{"compound": "orthorhombic CrMo2Fe6Si3", "space_group": "#71", "method": "DFT (PBEsol)", "mean atomic volume [Å³ per atom]": 11.3}
{"compound": "orthorhombic NbRuIrMo", "space_group": "#47", "system": "using the NbRuIrCo cell parameters", "method": "DFT (PBEsol)", "electron-phonon coupling parameter": 0.713, "electron mean free path at room temperature [nm]": 5.515}